First-principles data

| Formula | Space group | Method | Result |
|---|---|---|---|
| ScPtAs | F-43m, No. 216 | DFT (r2SCAN) | magnetic moment per atom 0.00 μB/atom |
| Ca2MnRuO6 | P21/c, No. 14 | r2SCAN+U | density ρ 4.96 g/cc; energy above the lowest-energy combination of other phases -14 meV atom⁻¹; density of states at the Fermi level 0.12 per eV per atom |
| In2CrS4 | I41/amd, No. 141 | DFT (r2SCAN) | max. atomic moment 3.33 Bohr magnetons; saturation magnetization 0.00 T; Fermi-level spin polarization magnitude 0.0 %; energy gain of the FM state over the most stable alternative spin configuration -11 meV per magnetic atom |
| SiAsH | P213, No. 198 | hybrid DFT (HSE06) | theoretical energy band gap 2.87 eV |
| Lu7Pt3 | P63mc, No. 186 | DFT (r2SCAN) | max. atomic moment 0.15 Bohr magnetons; saturation magnetization 0.08 T; Fermi-level spin polarization magnitude 35 %; energy gain of the FM state over the most stable alternative spin configuration 25 meV per magnetic atom |
| KAsF6 | R-3 | DD-r2SCANH with spin-orbit coupling | excess of the smallest direct bandgap over the fundamental bandgap at the DD-r2SCANH level 0.00 eV |
| SrCoRhSi2 | I-4m2, No. 119 | DFT (r2SCAN) | magnetic moment per atom 0.00 μB/atom |
| MnF4 | I41md | r2SCAN+U | density ρ 3.81 g/cc; energy above the lowest-energy combination of other phases -114 meV atom⁻¹ |
| Na2Ti2Sb2O | I4/mmm | DFT (PBE) | density ρ 4.60 g/cc; energy above the lowest-energy combination of other phases -36 meV atom⁻¹; cohesive energy Ec 4.12 eV atom⁻¹; density of states at the Fermi level 0.55 per eV per atom |
| BaHgSe2 | Pmc21, No. 26 | DFT (PBE) | magnetic moment per atom 0.00 μB/atom |
| W2CoNiSi2 | P21/m, No. 11 | DFT (r2SCAN) | V/N 12.0 Å³/atom |
| Y2Pd2In | P4/mbm, No. 127 | DFT (r2SCAN) | shear elastic modulus 36 GPa; modulus of elasticity in tension 94 GPa |
| tetragonal LaOF | - | PBEsol, fully quasi-harmonic | mean linear thermal expansion coefficient at room temperature (full QHA, PBEsol) 15.4 10⁻⁶/K |
| Mo9O21(PO4) | P1, No. 1 | r2SCAN+U | V/N 13.0 Å³/atom |
| CdCO3 | R32, No. 155 | hybrid DFT (HSE06) | theoretical smallest direct band-gap energy Eg,dir 5.90 eV |
| LaIrPt | P213 | DFT (r2SCAN) | V/N 23.8 Å³/atom |
| La2CBr2 | Ibam, No. 72 | DFT (PBE) | density ρ 5.04 g/cc; energy above the lowest-energy combination of other phases 110 meV atom⁻¹; cohesive energy Ec 5.03 eV atom⁻¹ |
| ordered CsIn0.5Al0.5F3 | Fm-3m, No. 225 | hybrid DFT (HSE06) | theoretical energy band gap 5.50 eV |
| NbBeB4 | Cmmm, No. 65 | DFT (r2SCAN) | heat of formation -0.27 eV atom⁻¹ |
| Co8Ni3Cu3 | P4/mmm | PBEsol+DMFT at 600 K with a fixed double counting | minimum of the magnetic-ion character at the VBM and at the CBM (DMFT, 0 if gapless or if the gap is set by a wide band) 0.0 % |
| Ca4MnO5 | C2/m, No. 12 | r2SCAN+U | max. atomic moment 4.35 Bohr magnetons; saturation magnetization 0.00 T; energy gain of the FM state over the most stable alternative spin configuration -2 meV per magnetic atom |
| Ge4P3H7 | P1, No. 1 | DFT (r2SCAN) | density ρ 2.87 g/cc; energy above the lowest-energy combination of other phases 24 meV atom⁻¹; cohesive energy Ec 3.00 eV atom⁻¹ |
| LaLuF6 | P1, No. 1 | DFT (r2SCAN) | heat of formation -4.41 eV atom⁻¹ |
| Mn3Ni2Be4Tl | I4/mmm | r2SCAN+rVV10 | heat of formation -0.12 eV atom⁻¹ |
| Ni3Be | P4/mmm, No. 123 | DFT (r2SCAN) | K0 208 GPa |
| Li7MgN3 | Amm2, No. 38 | hybrid DFT (HSE06) | theoretical smallest direct band-gap energy Eg,dir 1.83 eV |
| RbV2HS2 | P4/mmm | DFT (r2SCAN) | magnetic moment per atom 0.00 μB/atom |
| Mg2MnZn | F-43m, No. 216 | DFT (r2SCAN) | V/N 17.3 Å³/atom |
| AgCd2GaTe4 | I-42m, No. 121 | hybrid DFT (HSE06) | heat of formation -0.49 eV atom⁻¹ |
| antiperovskite Mn3IrN | - | DFT (r2SCAN) | energy gain of the FM state over the most stable alternative spin configuration -235 meV per magnetic atom |
| Ca3PtI4 | P-3m1 | r2SCAN+rVV10 | heat of formation -1.51 eV atom⁻¹ |
| MgZrF6 | R-3, No. 148 | r2SCAN+rVV10 | density ρ 3.48 g/cc; energy above the lowest-energy combination of other phases 18 meV atom⁻¹ |